Calculated properties

Crystal; Case; Theory; Remark; Result
TiN(001)/m-ZrO₂(010)/TiN(001) stack with 5.5 extra O atoms per nm²; "N atom (bonded to 5 Ti at 2.05 to 2.12 Å; 2.2 Å from the defect's centre; 4.3 Å into the electrode from the electrode's other outer plane) at a Ti vacancy (4.3 Å into the electrode from the electrode's outer plane) in a stack"; PBEsol ΔSCF on r²SCAN geometries; "atoms' shifts narrowly missed their lab check; one small model of the interface"; "defect-induced shift in the N 1s binding energy of the same atom -0.60 eV; N 1s chemical shift due to initial-state effects, relative to the same atom in the defect-free system -0.55 eV; final-state (screening) contribution to the N 1s binding energy shift relative to the same atom in the defect-free structure -0.05 eV"
GaN (gallium mononitride); fluorine substitutional on nitrogen paired with a zinc substitutional on gallium (F(N)–Zn(Ga)), charge +1, atom: N with 3 Ga at 1.91 to 1.93 Å and 1 Zn at 1.95 Å, 1.9 Å from the defect; r²SCAN ΔSCF; such values missed their lab check; "N 1s XPS chemical shift relative to the defect-free host 0.05 eV; initial-state component of the nitrogen 1s XPS chemical shift, referenced to the defect-free host 0.05 eV; final-state relaxation contribution to the N 1s BE shift from the perfect-lattice value 0.00 eV"
0.5 ML O(3-fold hollow)/Mo(110)-(2×1); "N atom (in C9H24HfN3; bonded to 2 C and Hf; one of 2 alike) of reacted Hf(NEtMe)4 (split into C9H24HfN3 (on Mo and O) and C3H8N (on Mo)), surface concentration Γ = 0.55 nm⁻²"; RPBE ΔSCF on r²SCAN+rVV10 geometries; "not checked against measurements; other products may be lower"; core-level N 1s binding-energy shift (relative to N bonded to 2 C and Hf in gaseous Hf(NEtMe)4, after adding the adsorbate-free surface's work function) 0.04 eV
fluorinated monoclinic HfO2(001), with 7.6 bridging F per nm²; "N atom (bonded to 2 C and Hf, and to Hf of the surface; one of 2 alike) of intact adsorbed HfCp(NMe2)3, coverage 0.95 per nm²"; r²SCAN ΔSCF on r²SCAN+rVV10 geometries; "not checked against measurements; one of several forms of this termination; the surface is metastable, as it has a lower form"; "N 1s core-level shift (CLS) vs. N bonded to 2 C and Hf in gas-phase CpHf(NMe2)3, averaged over 3 such atoms 0.55 eV; initial-state part of the N 1s shift relative to N bonded to 2 C and Hf in gaseous HfCp(NMe2)3, a mean over 3 such atoms 1.61 eV; final-state effect in the N 1s core-level binding energy shift with respect to N coordinated to 2 C and Hf in gas-phase (C5H5)Hf(NMe2)3, averaged over 3 such atoms -1.06 eV"
SiO₂ over Si₃N₄; "N atom (bonded to 1 H at 1.01 Å and 2 Si at 1.71 to 1.75 Å; 5.1 Å from the defect's centre; 2.9 Å into the amorphous Si3N4 from the other interface) at an N vacancy (charge 0; spin moment 1 μB; 5.8 Å into the amorphous Si3N4 from the interface) in a stack"; HSE06 ΔSCF; "atoms' shifts narrowly missed their lab check; one small model of the interface; the mean of any spin-split line; atoms move off their sites; a lower structure may be missing"; defect-induced shift in the N 1s binding energy of the same atom 0.12 eV
uncovered (110) face of tungsten; N atom (bonded to 2 C and Zr) of intact adsorbed ZrCp(NMe2)3, surface concentration Γ = 0.88 nm⁻²; RPBE ΔSCF on r²SCAN+rVV10 geometries; "not checked against measurements; partly dissociated, with a bond stretched by over 18%; the hole is probably overscreened in this small cell; a charge-transfer final state, so the main line may lie higher"; core-level N 1s binding-energy shift (relative to N bonded to 2 C and Zr in gaseous ZrCp(NMe2)3, a mean over 3 such atoms, after adding the adsorbate-free surface's work function) -0.06 eV
gaseous imidazole; N atom (bonded to H and 2 C), isolated molecular species; CCSD(T) with a fixed core hole on r²SCAN+rVV10 geometries; -; shift in N 1s core ionisation energy relative to nitrogen attached to 3 H in NH₃ gas 1.20 eV
pristine (0001) facet of β-phase Si₃N₄; "N atom (bonded to 2 C and W, and to Si of the surface; one of 2 alike) of intact adsorbed W(NtBu)2(NMe2)2, surface concentration Γ = 0.67 nm⁻²"; HSE06 ΔSCF on r²SCAN+rVV10 geometries; "not checked against measurements; the surface is metastable, as it has a lower form; partly dissociated, with a bond stretched by over 18%"; N 1s core-electron binding-energy shift compared with N bonded to 2 C and W in isolated gas-phase W(NtBu)2(NMe2)2 1.49 eV
pseudomorphic Al₀.₂₅Ga₀.₇₅N layer on a GaN(0001) substrate; "N atom (bonded to 4 Ga at 1.93 to 1.97 Å; 4.2 Å from the defect's centre; 1.6 Å into the GaN from the interface at the Ga face (0001) of GaN) at an N vacancy with added H (charge 0; 0.9 Å into the GaN from the interface at the Ga face (0001) of GaN) in a stack"; r²SCAN ΔSCF on HSE06 geometries; "atoms' shifts narrowly missed their lab check; one small model of the interface; the alloy is an ordered stand-in"; N 1s binding energy shift referenced to the average in the interior of defect-free GaN -0.19 eV
bare Pnma-NiSi(010) (shortest cell edge along b); N atom (bonded to 2 C and Hf) of intact adsorbed HfCp(NMe2)3, surface concentration Γ = 0.44 nm⁻²; RPBE ΔSCF on r²SCAN+rVV10 geometries; "not checked against measurements; the thin slab distorts; the surface is metastable, as it has a lower form"; core-level N 1s binding-energy shift (relative to N bonded to 2 C and Hf in gaseous HfCp(NMe2)3, a mean over 3 such atoms, after adding the adsorbate-free surface's work function) -0.13 eV
AlN (aluminium nitride); calcium substitutional on aluminum paired with the hydrogen interstitial (Ca(Al)–Hᵢ), charge 0, atom: N with 3 Al at 1.83 to 1.84 Å and 1 Ca at 2.19 Å, 2.2 Å from the defect; PBEsol ΔSCF on r²SCAN geometries; such values missed their lab check; N 1s XPS chemical shift relative to the defect-free host -0.93 eV
α-cristobalite SiO2(101) with 2.4 OSiMe3 and 2.4 OH per nm²; "N atom (in a molecule with no bond to the surface; bonded to 2 C and Hf; one of 3 alike) of intact adsorbed HfCp(NMe2)3, coverage 0.61 per nm²"; r²SCAN ΔSCF on r²SCAN+rVV10 geometries; "not checked against measurements; one of several forms of this termination"; "N 1s core-level shift (CLS) vs. N bonded to 2 C and Hf in gas-phase CpHf(NMe2)3, averaged over 3 such atoms -0.77 eV; initial-state part of the N 1s shift relative to N bonded to 2 C and Hf in gaseous HfCp(NMe2)3, a mean over 3 such atoms -0.17 eV; final-state effect in the N 1s core-level binding energy shift with respect to N coordinated to 2 C and Hf in gas-phase (C5H5)Hf(NMe2)3, averaged over 3 such atoms -0.60 eV"